{"formula": "InAs", "sg": "Fm-3m, no. 225", "case": "on the lattice of InSb", "xc": "DFT (r2SCAN)", "mean distance to the nearest neighbour [Å]": 3.042, "mean distance from the As site to its 6 nearest neighbours [Å]": 3.042}
{"formula": "SnZn2SiO6", "sg": "R3, no. 146", "case": "on the lattice of Zn2SnGeO6", "xc": "HSE06@PBE", "theoretical smallest direct gap [eV]": 3.432}
{"formula": "MnI2", "sg": "C2/m, no. 12", "xc": "HSE06+D3(BJ)", "electron effective mass [m_e]": 0.63}
{"formula": "Cu5AgRu2", "sg": "P3m1, no. 156", "case": "+3% uniaxial strain along [0001]", "xc": "DFT (r2SCAN)", "reflectance at 589 nm [%]": 68.11, "refractive index at 589 nm": 2.496, "extinction coefficient at 589 nm": 4.369, "refractive index at 193 nm": 0.956, "extinction coefficient at 193 nm": 1.843}
{"formula": "Zn3Mg3Se5Te", "sg": "P3m1, no. 156", "xc": "BLYP", "remark": "doubtful: it includes the strain energy of another functional's geometry", "formation energy [eV/atom]": -1.03}
{"formula": "ZnBeO2", "sg": "I-42d, no. 122", "xc": "DD-r²SCANH", "theoretical band gap [eV]": 5.79}
{"formula": "PdRuHf2P2", "sg": "I-42d, no. 122", "xc": "hybrid DFT (HSE06)", "theoretical smallest direct gap [eV]": 1.435}
{"formula": "SeS", "sg": "P1, no. 1", "case": "at 6 GPa", "xc": "HSE06+D3", "longest distance from Se to its first shell of neighbours [Å]": 2.376, "change in volume [%]": -28.14}
{"formula": "SnH4", "sg": "I-43m, no. 217", "xc": "SCAN+rVV10", "theoretical band gap [eV]": 5.84}
{"formula": "HgNa2SiS3Se", "sg": "Cm, no. 8", "xc": "DFT (PBEsol)", "remark": "doubtful", "hole mass (harmonic mean over directions) [m_e]": 1.082}
{"formula": "NiBiO3", "sg": "R-3c, no. 167", "xc": "TPSS", "density of states within about 0.2 eV of the Fermi level [states/eV per atom]": 0.405}
{"formula": "Zr3Pt2NiSi3", "sg": "P3m1", "xc": "PET-OMat-S (machine-learned potential)", "formation energy [eV/atom]": -0.94}
{"formula": "15R-ZnS", "sg": "R3m, no. 160", "case": "+1.5% uniaxial strain along [0001], other dimensions held", "xc": "vdW-DF-C09", "theoretical band gap [eV]": 2.13, "experiment": "unstrained ZnS (β (cubic)): band gap 3.6 eV (direct)"}
{"formula": "Al3B2Sb5", "sg": "I-4m2, no. 119", "case": "-4.5% biaxial strain in the (001) plane, other dimensions held", "xc": "PET-MAD-S 1.6+D3(BJ) (machine-learned potential)", "energy relative to the unstrained cell [meV/atom]": 50.83, "mean in-plane stress, positive in tension [GPa]": -8.178}
{"formula": "SnCdSb2", "sg": "Pmn2_1, no. 31", "xc": "DFT (PBEsol)", "volume [Å³/atom]": 34.5}
{"formula": "GaSb2Se", "sg": "C2/m, no. 12", "case": "started as P-1", "xc": "DFT (PBEsol)", "density [g/cm³]": 5.653, "mean distance to the nearest neighbour [Å]": 2.626, "lattice constant a [Å]": 14.35, "lattice constant b [Å]": 4.057, "lattice constant c [Å]": 9.934, "β of the conventional cell [°]": 127.2}
{"formula": "Pb6CdSTe6", "sg": "R3m", "xc": "hybrid DFT (HSE06)", "theoretical band gap [eV]": 0.98}
{"formula": "Sr3Ga3Ge2TaO14", "sg": "P321, no. 150", "case": "+3% biaxial strain in the (0001) plane, other dimensions held", "xc": "DFT (PBEsol)", "remark": "doubtful", "hole mass (harmonic mean over directions) [m_e]": 3.087}
{"formula": "Sr5O4Se", "sg": "C2/m, no. 12", "xc": "MACE-MPA-0 (machine-learned potential)", "volume [Å³/atom]": 20.9}
{"formula": "hR24-WB3", "xc": "SCAN", "remark": "doubtful: it includes the strain energy of another functional's geometry", "formation energy [eV/atom]": -0.25}
{"formula": "CdLiLaAs2", "sg": "P3m1, no. 156", "case": "+1.5% biaxial strain in the (0001) plane", "xc": "DFT-LDA", "hole mass (harmonic mean over directions) [m_e]": 0.228}
{"formula": "β-TeO2", "case": "-4.5% biaxial strain in the (001) plane, other dimensions held", "xc": "AK13", "hole mass (harmonic mean over directions) [m_e]": 0.992}
{"formula": "CuLa2LiO2S2", "sg": "P-4m2, no. 115", "xc": "DFT (PBEsol)", "volume [Å³/atom]": 16.5}
{"formula": "Ga2S2Se", "sg": "R-3m, no. 166", "xc": "DFT-LDA", "formation energy [eV/atom]": -0.64}